DFT results

cubic SiGe2N4 in Fd-3m was studied in MACE-MPA-0 (machine-learned potential), where its energy relative to the composition-weighted average of Ge3N4 and Si3N4 in their Fd-3m forms equals 64.89 meV/atom. Si2GeN4 in Imma was studied in GGA-PBEsol (remark: doubtful), where its energy relative to the composition-weighted average of Ge3N4 and Si3N4 in their Fd-3m forms equals 62.77 meV/atom.